DFT results

compound, space group, case, functional, remark, CBM depth below vacuum [eV], observed
aluminium monoxycarbide(110) slab, I-42d, thickness t = 7.8 Å, GAM, -, 3.72, -
Cs2TlRuF6(110) slab, Fm-3m, thickness t = 6.5 Å, DFT (r2SCAN), -, 2.93, -
zinc telluride(100) slab, P42/mnm, thickness t = 7.4 Å, DFT (r2SCAN), -, 4.10, ZnTe (F-43m): electron affinity = 3.5 eV (approximate value)
KScTi2O6(001) slab, C2/c, thickness t = 8.8 Å, HISS, -, 1.75, -
MgBe2Se3(010) slab, Cc, thickness t = 17.3 Å, DFT (r2SCAN), -, 2.82, -
Pb6Se5Te(10-10) slab, P-3m1, thickness t = 11.3 Å, hybrid DFT (HSE06), -, 3.94, -
ordered MgSe0.5Te0.5(11-20) slab, R-3m, thickness t = 10.0 Å, DFT (r2SCAN), -, 3.92, -
Ag2GeS3(100) slab, Imm2, thickness t = 3.8 Å, WC, -, 3.68, -
ordered Hf0.4Zr0.6Se2, C2/m, "free-standing 2D crystal, 2 monolayers", r²SCAN+D3(BJ)-ATM, -, 5.13, -
CsNaPH(11-20) slab, P3m1, thickness t = 20.3 Å, DFT (PBEsol), -, 2.05, -
antimony thiophosphate(110) slab, C2221, thickness t = 10.9 Å, TASK, "doubtful: the cells may differ in a second way, such as a distortion that only some of them made, so their differences needn't come from the stated change", 3.56, -
half-Heusler HfPtPb(110) slab, F-43m, thickness t = 4.5 Å, hybrid DFT (HSE06), -, 3.60, -
CsSnSbBr6, P312, "(11-20) surface, 7.4 Å film", vdW-DF-cx, -, 3.60, -
RaAgSF(100) slab, P4/nmm, thickness t = 4.3 Å, DFT (r2SCAN), -, 2.49, -
YbH2O2Cl(010) slab, P21/m, thickness t = 3.5 Å, DFT (r2SCAN), 4f levels left out, 1.70, -
ordered Mg0.5Hg0.5Se(010) slab, Cm, thickness t = 8.6 Å, hybrid DFT (HSE06), -, 4.09, -